- anatase TiO2 (I41/amd) doped with Sb on 3.12% of the Ti sites (9.1×10²⁰ cm⁻³), regularly spaced neutral dopants, constrained to the pristine r2SCAN cell, no SO coupling: TASK on r2SCAN geometries (remark: the same calculation in HSE06 missed its lab check) E_F − E_V 3.409 eV, electron optical mass 0.945 m_0, unscreened free-carrier plasma energy 1.16 eV
- heavily tellurium-doped GaSb (F-43m, 1.1×10²¹ dopant atoms/cm³ on 6.25% of the antimony sites), neutral dopant repeated periodically, cell clamped at the dopant-free r2SCAN+rVV10 lattice, SO coupling ignored: r²SCAN (remark: the same calculation in HSE06 missed its lab check; the sampled k-points may miss some valleys) E_F − E_V 1.167 eV, doping-induced increase in optical bandgap 0.716 eV, electron optical mass 0.209 m_0, unscreened free-carrier plasma energy 2.69 eV